{"compound": "adsorbate-free Cu(111) surface", "system": "ordered monolayer of the phosphonic acid C18H39O3P (R-PO(OH)2 → RPO3H* + ½ H2, R = octadecyl), molecules packed at 5.21 per nm², 2 to a cell", "method": "rev-vdW-DF2", "remark": "this kind of calculation missed its lab check; such changes were mostly too negative", "change in work function after coating (Δφ) [eV]": -1.07}
{"compound": "adsorbate-free Mo(110) surface", "system": "ordered monolayer of the carboxylic acid C13H23F3O2 (R-COOH → RCOO* + ½ H2, R = 12,12,12-trifluorododecyl), molecules packed at 4.77 per nm², 1 to a cell", "method": "rev-vdW-DF2", "remark": "this kind of calculation missed its lab check; such changes were mostly too negative; a carboxylate has bent over, and binds through its carbon too", "change in work function after coating (Δφ) [eV]": 0.53}
{"compound": "clean α-Al₂O₃(0001) surface", "system": "ordered monolayer of the phosphonic acid C11H25O4P (R-PO(OH)2 → RPO3H* + H*, R = 11-hydroxyundecyl, H* on a surface anion), molecules packed at 5.11 per nm², 1 to a cell", "method": "optB88-vdW on rev-vdW-DF2 geometries", "remark": "this kind of calculation missed its lab check; such changes were mostly too negative; protons moved, so the layer isn't quite the equation's product; includes a rearrangement of the surface", "work function shift relative to the uncoated surface, from the vacuum potential step in the absence of band bending [eV]": -0.87}
{"compound": "bare (001) surface of the monoclinic polymorph of HfO₂", "system": "ordered monolayer of the thiol C4H10S (R-SH → RS* + H*, R = butyl, H* on a surface anion), molecules packed at 3.79 per nm², 1 to a cell", "method": "r2SCAN+rVV10 on rev-vdW-DF2 geometries", "remark": "this kind of calculation missed its lab check; such changes were mostly too negative", "work function shift relative to the uncoated surface, from the vacuum potential step in the absence of band bending [eV]": -1.23}